Computed values

Calculations on Hf0.5Zr0.5O2 + 12.5 at.% Ti (cation basis), orthorhombic Pbca, antipolar (polar-phase (001) in-plane lattice, ε∥ = -2%, this phase in its lowest-energy epitaxial orientation, single quasirandom Hf14Zr14Ti4O64 supercell) with r2SCAN+rVV10 yield a volume/cation of 32.70 Å³ and an average in-plane stress (positive = tensile, negative = compressive) of 1.2 GPa.
Calculations on antipolar o-HfO2 (Pbca) with 3.12% of cation sites occupied by Mg and 3.12% by W (zero pressure, one Hf30MgWO64 SQS) with r2SCAN+rVV10 yield a volume/cation of 32.72 Å³.
Calculations on Al0.67Sc0.33N:Zn,Ti (8.33 and 8.33 cat%, respectively), layered hexagonal structure with the layers fixed flat (zero pressure, one Al24Sc16Ti4Zn4N48 SQS) with r2SCAN+rVV10 yield a volume/cation of 22.37 Å³ and a c/a axial ratio of 1.254.
Calculations on AlN:Li,Hf (4.17 and 8.33 cat%, respectively), layered hexagonal structure with the layers fixed flat (zero pressure, one Al42Hf4Li2N48 SQS) with r2SCAN+rVV10 yield a volume/cation of 20.21 Å³ and a c/a axial ratio of 1.255.
With r2SCAN+rVV10, we obtain for cubic (B1) Al0.67Sc0.33N with 8.33% cation-site Si and 8.33% anion-site C substitution (zero pressure, one Al28Sc16Si4C4N44 SQS) a volume/cation of 18.95 Å³.
With r2SCAN+rVV10, we obtain for rock-salt GaN co-doped with 6.25 at.% Mg and 2.08 at.% Mo (cation basis) (zero pressure, one Ga44Mg3MoN48 SQS) a volume/cation of 18.83 Å³.
Calculations on polar orthorhombic (Pca21) ZrO2 with Al on 3.12% of the cation sites and H on 1.56% of the anion sites (stress-free, one quasi-random Zr31AlO63H cell, uniform polarization reversal with the polar and spacer layers swapping roles) with r2SCAN+rVV10 yield an average volume per cation in the transition-state structure of 33.82 Å³ and a calculated bandgap energy (at the transition state) of 4.45 eV.
With r2SCAN+rVV10, we obtain for vacancy-compensated La-doped Pca2₁ HfO2 (La on 6.25% of cation sites, vacancies on 1.56% of O sites) with the dopants filling adjacent cation planes normal to b in turn (σ = 0, Hf30La2O63 cell, lowest unconstrained +P → −P path found for 32 f.u.) an average volume per cation in the transition-state structure of 33.99 Å³ and a calculated bandgap energy (at the transition state) of 4.48 eV.
With r2SCAN+rVV10, we obtain for layered hexagonal Al0.67Sc0.33N (layers constrained to be planar) co-doped with 2.08% Hf on the cation sublattice and 2.08% C on the anion sublattice (zero pressure, one Al31Sc16HfCN47 SQS) a volume/cation of 22.06 Å³ and a c/a axial ratio of 1.251.
With r2SCAN+rVV10, we obtain for Sr-doped polar orthorhombic HfO2 (Pca2₁) with Sr on 6.25% of cation sites and charge-compensating vacancies on 3.12% of O sites (ε = +2% (biaxial), (111) film, Hf30Sr2O62 SQS supercell, uniform P reversal, oxygen moving across the cation planes via a Pbcm structure) (remark: the polar phase is strongly distorted) an average volume per cation in the transition-state structure of 33.83 Å³ and a calculated bandgap energy (at the transition state) of 3.94 eV.
With r2SCAN+rVV10, we obtain for polar orthorhombic (Pca21) ZrO2 with La on 12.5% of the cation sites and compensating vacancies on 3.12% of the O sites (clamped to the polar phase's (001) plane at -2% biaxial strain, in its own lowest orientation, one quasi-random Zr28La4O62 cell) (remark: the best-oriented polar phase is strongly distorted) a volume/cation of 34.70 Å³ and an average in-plane stress (positive = tensile, negative = compressive) of -5.1 GPa.
With r2SCAN+rVV10, we obtain for Y-doped polar orthorhombic HfO2 (Pca2₁) with Y on 6.25% of cation sites and charge-compensating vacancies on 1.56% of O sites (polar-phase (001) in-plane lattice, ε∥ = +3%, this phase in its lowest-energy epitaxial orientation, single quasirandom Hf30Y2O63 supercell) a volume/cation of 34.65 Å³ and an average in-plane stress (positive = tensile, negative = compressive) of 8.4 GPa.
With r2SCAN+rVV10, we obtain for Be-doped polar orthorhombic HfO2 (Pca2₁) with Be on 3.12% of cation sites and charge-compensating vacancies on 1.56% of O sites (film orientation (001), biaxial strain 0%, one Hf31BeO63 SQS, switching path: uniform, polar ↔ spacer layer swap) an average volume per cation in the transition-state structure of 33.40 Å³ and a calculated bandgap energy (at the transition state) of 4.36 eV.
With r2SCAN+rVV10, we obtain for wurtzite GaN alloyed with Ca and Nb at 16.7% and 8.33% of the cation sites, respectively (zero stress, single Ga36Ca8Nb4N48 SQS, lowest-energy unconstrained switching path found, 48 f.u. reversed) an average volume per cation in the transition-state structure of 25.36 Å³, a transition-state c/a ratio of 1.621 and a calculated bandgap energy (at the transition state) of 1.62 eV.
Calculations on layered hexagonal (held flat) AlN with Mg on 16.7% of the cation sites and Ti on 16.7% of the cation sites (clamped to the wurtzite phase's (0001) plane at -3% biaxial strain, one quasi-random Al32Mg8Ti8N48 cell) with r2SCAN+rVV10 yield a volume/cation of 18.90 Å³, a c/a axial ratio of 1.480 and an average in-plane stress (positive = tensile, negative = compressive) of -52.3 GPa.
Calculations on wurtzite GaN alloyed with Be and Zr at 4.17% and 4.17% of the cation sites, respectively (zero pressure, one Ga44Be2Zr2N48 SQS) with r2SCAN+rVV10 yield a volume/cation of 22.64 Å³, a c/a axial ratio of 1.623 and a mean u parameter of 0.3774.